Calculated properties

* monoclinic hafnium oxide (space group P21/c), defect pair of Ca incorporated on the Hf sublattice and N incorporated on the O sublattice, S = 1/2 center of charge +2 and roughly C1 symmetry, on the O site coordinated by 3 Hf at 2.08 Å on average: DD-PBE0 on HSE06 geometries integrated spin density summed over all Ca sites 0.00 electrons, integrated spin density summed over all Hf sites 0.03 electrons, integrated spin density summed over all N sites 0.62 electrons, integrated spin density summed over all O sites 0.35 electrons
* wurtzite GaN (space group P63mc), Ca on Ga's site next to Ca on Ga's site, charge -1, spin 1/2, about Cs symmetry: r2SCAN on HSE06 geometries integrated spin density summed over all Ca sites 0.05 electrons, integrated spin density summed over all Ga sites -0.02 electrons, integrated spin density summed over all N sites 0.97 electrons